First-principles data

Calculations on hexagonal tricobalt nitride (+0.75% uniaxial strain along [0001]) with MACE-MPA-0 (machine-learned potential) yield an energy relative to the unstrained cell of 0.372 meV/atom and a uniaxial stress, positive in tension of 1.689 GPa.
With PET-MAD-S 1.6 (machine-learned potential), we obtain for Ga2NAs in P3m1 (+0.5% biaxial strain in the (0001) plane) an energy relative to the unstrained cell of 0.494 meV/atom and a mean in-plane stress, positive in tension of 0.939 GPa.
Calculations on ScAlN2 in R3m (+1% uniaxial strain along [0001]) with DFT-PBEsol yield an energy relative to the unstrained cell of 1.049 meV/atom and a uniaxial stress, positive in tension of 2.845 GPa.
With r²SCAN+rVV10, we obtain for tetragonal BaPbO3 in I4/mcm (-2% biaxial strain in the (100) plane) an energy relative to the unstrained cell of 9.171 meV/atom and a mean in-plane stress, positive in tension of -4.909 GPa.
Calculations on cadmium orthostannate (Cd2SnO4) in Pbam (+2.4% biaxial strain in the (100) plane) with MACE-MPA-0 (machine-learned potential) yield an energy relative to the unstrained cell of 9.667 meV/atom and a mean in-plane stress, positive in tension of 4.723 GPa.
With DFT-r2SCAN, we obtain for LiCuGa2Se2S2 in C2 (+2.4% biaxial strain in the (010) plane, other dimensions held) an energy relative to the unstrained cell of 8.989 meV/atom and a mean in-plane stress, positive in tension of 2.734 GPa.
Calculations on Ba3Sb2O8 in R-3m (+2.4% biaxial strain in the (0001) plane, other dimensions held) with PET-OMat-S (machine-learned potential) yield an energy relative to the unstrained cell of 7.575 meV/atom and a mean in-plane stress, positive in tension of 2.599 GPa.
Calculations on KAsF6 in R-3 (-1.5% uniaxial strain along [0001]) with DFT-PBEsol yield an energy relative to the unstrained cell of 0.357 meV/atom and a uniaxial stress, positive in tension of -0.518 GPa.
Calculations on pyrochlore lutetium titanate in Fd-3m (-0.5% uniaxial strain along [001]) with DFT-PBEsol yield an energy relative to the unstrained cell of 0.265 meV/atom and a uniaxial stress, positive in tension of -1.509 GPa.
Calculations on RbKSb2S4 in C2 (-0.8% biaxial strain in the (001) plane) with DFT-r2SCAN yield an energy relative to the unstrained cell of 0.427 meV/atom and a mean in-plane stress, positive in tension of -0.279 GPa.
With DFT-r2SCAN, we obtain for Li4Se3S in P3m1 (+3.6% shear strain between [0001] and [11-20]) an energy relative to the unstrained cell of 0.509 meV/atom and a shear stress of 0.268 GPa.
Calculations on cubic boron nitride (+2.4% uniaxial strain along [001], other dimensions held) with non-SCC DFTB (tight binding) yield an energy relative to the unstrained cell of 7.051 meV/atom and a uniaxial stress, positive in tension of 14.59 GPa.